Compound & Symmetry & Case & Method & Remark & Result \\
\hline
reaction Mo((CH3)3CN)2(N(CH3)2)2* → Mo(CH3C(CH2)(CH3)N)((CH3)3CN)(N(CH3)2)2* + H* on Mo(110) precovered with 2.3 (CH3)3CN per nm² & - & slab area 1.75 × 10⁻¹⁴ cm² per cell & r²SCAN+rVV10//rev-vdW-DF2 & the same calculation in rev-vdW-DF2 missed its lab check on clean surfaces' barriers & forward activation barrier from the adsorbed reactant 0.60 eV; transition-state energy relative to the gas-phase reactant -1.57 eV; ΔETS relative to the clean surface (gas-phase reference for both) 2.90 eV \\
H/Si(110) & - & reaction SiH3CH3(g) + H* → SiH2CH3* + H2(g) (exchange with a surface group; the molecule's Si atom gives one of its own H atoms to the leaving group, and takes the surface's) at a surface Si atom, simulation box cross-sectional area: 1.25 nm2 & r²SCAN+rVV10 & its k-points omit Γ, so the gap may be too wide & highest occupied level of the slab relative to the vacuum level before the reaction -5.30 eV; slab ε_LUMO referenced to the vacuum level (before reaction) -3.23 eV; vacuum-aligned highest occupied eigenvalue of the slab in the final state without any gas-phase product -5.17 eV \\
H_i near the a-SiO₂/a-InGaZnO₄ interface & - & 0.6 Å from interface 2 in a-SiO₂, bonded to 1 O for q = +1 and to 1 Si for q = -1 & DFT-HSE06 & one site in one model & total spin magnetization in charge state +1 0.00 Bohr magnetons; H–O bond length, the shortest bond of the H atom, in charge state +1 0.971 Å; IAO charge of the H atom, charge state +1 0.42 e \\
near-interfacial V_O in an amorphous Al₂O₃/In₃GaZn₂O₈ bilayer, both layers amorphous & - & 2.1 Å into the amorphous Al2O3 from interface 2, total charge +1, reaction: H in the O vacancy → the vacancy + H on a nearby anion & r²SCAN + transition-state theory with a kT/h prefactor & one path at one site in one model; the products have a lower arrangement; not checked against measurements & common logarithm of the zero-point-corrected back-reaction rate in s⁻¹ at 125 °C 8.3; common logarithm of the zero-point-corrected back-reaction rate in s⁻¹ at 400 °C 10.4 \\
(112̄0) 180° domain wall in wurtzite GaN & - & armchair polarity-inversion boundary at +2% biaxial strain across the c axis & DFT-r2SCAN & not checked against measurements & EDW 330.8 mJ/m²; ΔE‡ for a one-step displacement of the whole domain wall, per wall area 274.3 mJ/m²; ΔP (across the wall) 252.7 μC/cm² \\
A15 V₃Ir & - & at the r2SCAN equilibrium geometry & DFT-HSE06 & - & average Fermi velocity 5.95 ×10⁵ m/s \\
amorphous InGaZnO₄ quenched at 3 K/ps & - & O atom (bonded to 1 In, 1 Ga and 1 Zn; to 2 In, 1 Ga and 1 Zn without the defect; 3.70 Å from the defect) at interstitial H (charge -1; as a hydroxyl; nearest metals Ga at 2.4 Å, In at 2.6 Å, Ga at 2.7 Å, Ga at 2.9 Å and Zn at 3.1 Å) & DFT-r2SCAN & not checked against measurements; a learned potential made the glass; metals trap two of the electrons, and in HSE06 such forms are almost never as stable as charge +1; without the cell's charged background, about 0.2 eV higher per unit of positive charge; with the core hole its sign may differ & O 1s binding energy shift without final-state effects, relative to the O average in the defect-free film 0.14 eV; initial-state O 1s core-level binding energy shift relative to the same atom in the defect-free structure -0.24 eV \\
adsorbate-free W(110) & - & N atom (in C5H16NSi2; bonded to H and 2 Si, and to W of the surface) of reacted SiMe3(NHSiMe3) (split into C5H16NSi2 (on W) and CH3 (on W)), surface coverage 0.88 nm⁻² & RPBE ΔSCF on r²SCAN+rVV10 geometries & not checked against measurements; other products may be lower & core-level N 1s binding-energy shift (relative to N bonded to H and 2 Si in gaseous SiMe3(NHSiMe3), after adding the adsorbate-free surface's work function) -0.07 eV \\
gas-phase dissociative electron attachment e⁻ + SiMe2(tBu) → SiMe(tBu)⁻ + CH3 & - & - & r²SCAN-D4//ωB97X-D3(BJ) & not checked against measurements & Eth (thermochemical, 0 K) 1.98 eV \\
interstitial hydrogen in amorphous indium zinc oxide (In:Zn = 5:1) & - & 174-atom model no. 6 & DD-PBE0 + transition-state theory with r²SCAN prefactors & a learned potential made the glass; the activation energy is too high, to judge by measurements & activation energy Ea for diffusion of the defect with charge +1 between 100 and 400 °C 1.28 eV; log10 of the diffusion pre-exponential factor D0 in cm²/s, charge state +1, 100 to 400 °C -1.1 \\
amorphous In2O3 & - & In atom (bonded to 5 O; to 6 O without the defect; 2.74 Å from the defect) at an O vacancy (charge +2; the missing O was bonded to 4 In; nearest metals In at 2.1 Å, In at 2.2 Å, In at 2.3 Å, In at 2.7 Å and In at 3.5 Å) & DFT-r2SCAN & such values missed their lab check, which had only other elements; a learned potential made the glass; the structure isn't a minimum in HSE06; includes a lasting rearrangement of the glass & ¹¹⁵In nuclear quadrupole coupling constant (C_Q) 240 MHz; EFG tensor asymmetry 0.45 \\
the reaction CH3NC(CH3)(O)O* → CH3C(O)O* + CH3N* on Cu(111) & - & - & r²SCAN+rVV10//rev-vdW-DF2 & the same calculation in rev-vdW-DF2 missed its lab check & forward activation barrier from the adsorbed reactant 0.47 eV \\
amorphous In-Ga-Zn oxide (In:Ga:Zn = 10:1:1) & - & O atom (bonded to 3 In and 1 Zn at 2.13 to 2.25 Å), defect-free, quenched sample 1 & DFT-r2SCAN & such values missed their lab check; a learned potential made the glass & ¹⁷O quadrupolar coupling constant C_Q 1.99 MHz; EFG tensor asymmetry 0.33 \\
bare TiSi₂(001) in the C54 phase & - & reaction [C4H9S]* + Ru(tmm)(CO)3 → [C4H9S]Ru(tmm)(CO)2* + CO (Ru(tmm)(CO)3 = tricarbonyl(trimethylenemethane)ruthenium) at a full inhibitor layer of butanethiol (bound by BuSH → C4H9S* + H*; 5.1 per nm²), in-plane cell area 1.57 nm², pressure of the gas 10 Pa & transition-state theory on r²SCAN+rVV10 & not checked against measurements; a structure isn't fully relaxed; from a constrained structure, not a true saddle; the final products' energy is unknown; the slab has a lower form; with estimated vibrations & log10(r_net / s⁻¹) per site at 150 °C, competing reactions neglected -53.6; log10(r_net / s⁻¹) per site at 250 °C, competing reactions neglected -43.8; log10(r_net / s⁻¹) per site at 350 °C, competing reactions neglected -37.1 \\
hcp-Ru STGB (101̄1)[12̄10] with Mg solute & - & replacing the least crowded ruthenium atom, one solute atom for every 0.66 nm² & DFT-r2SCAN & this method missed its lab check & segregation energy from substitutional solution in bulk ruthenium (negative when the solute is bound) -0.31 eV \\
nickel disilicide (NiSi₂) & - & (110) facet, fluorite structure, unreconstructed, terrace ending in a whole Si-Ni-Si layer, vicinal to (111), third lowest-energy edge termination in PBEsol at midway chemical potentials, whose least coordinated atom is Si with 3 neighbours, with 1 more Si atom per period than the crystal and its terraces would have & r²SCAN+rVV10 on rescaled PBEsol geometries & not checked against measurements & work function 5.05 eV \\
Mo3Al & Pm-3n & interstitial Cl & DFT-r2SCAN & - & ΔV_rel, 216-site supercell 21.3 Å^3; nearest defect atom–Mo distance 2.19 Å; net atomic charge of the Cl defect atom from Bader analysis -1.25 e \\
amorphous oxide of Ga and Zn in the atomic ratio 5:1 & - & Ga atom (bonded to 4 O; 3.49 Å from the defect) at an O vacancy (charge +2; the missing O was bonded to 1 Ga and 2 Zn; nearest metals Ga at 2.3 Å, Zn at 2.9 Å, Ga at 2.9 Å, Zn at 2.9 Å and Ga at 3.3 Å) & HSE06 on r²SCAN geometries & such values missed their lab check; a learned potential made the glass & quadrupole interaction constant C_Q of the ⁷¹Ga nucleus 13.6 MHz \\
H interstitial defect near the Al₂O₃–GaN(0001) interface & - & N-face (0001̄) GaN/amorphous Al₂O₃ interface 2, 4.6 Å on the a-Al₂O₃ side, bonded to 1 O in charge state +1, to 1 Al in charge state -1 & DFT-r2SCAN & one site in one model; its depth differs with its charge; the same calculation in HSE06 missed its lab check & (+1/-1) charge transition level above the VBM of GaN 2.20 eV \\
Mn_Mo at the (112)[11̄0] STGB in C11b MoSi₂ & - & solute coverage 2.44 atoms/nm² & LDA + Landauer transport & the same calculation in r2SCAN missed its lab check on pure metals' clean boundaries; what a magnetic solute adds depends strongly on the functional; the functionals differ on the solute's moment; may not be converged; sensitive to the cell, as the crystal has few channels; its magnetic state is unsure & spin-up channel area-specific resistance 53.1 fΩ m²; spin-down specific resistance 31.8 fΩ m² \\
gaseous ZnEt(NH2) & - & name: amido(ethyl)zinc & B2GP-PLYP-D3(BJ)//ωB97X-D3(BJ) & not checked against measurements & IE_v 8.84 eV; adiabatic ionization energy 8.56 eV \\
HBr/Ge(100)-(2×1)-H (one H bonded to each dimer atom) & - & non-dissociative adsorption, θ = 0.78 nm⁻² & r²SCAN+rVV10 & - & shortest adsorbate-surface H···H contact (non-bonded) 1.79 Å; maximum adsorption-induced Br–H bond length change 0.016 Å \\
amorphous In-Ga-Zn oxide (In:Ga:Zn = 2:1:1) & - & H atom (neighbours Ga at 1.57 Å (which has 3 O); nearest O at 2.59 and 2.72 Å) at interstitial H (charge -1; as H on metal; nearest metals Ga at 1.6 Å, Zn at 2.4 Å, In at 2.7 Å, In at 3.3 Å and In at 3.3 Å) & HSE06 on r²SCAN geometries & such values missed their lab check, which had only other elements; a learned potential made the glass; usually not the lowest form at this charge & quadrupolar coupling C_Q(²H) 0.075 MHz; EFG tensor asymmetry 0.07 \\
antipolar orthorhombic (Pbca) ZrO2 & - & clamped to the polar phase's (111) plane at +2% biaxial strain, in its own lowest orientation & DFT (LDA) & not checked against measurements & energy above the polar Pca2_1 film -4.2 meV per formula unit \\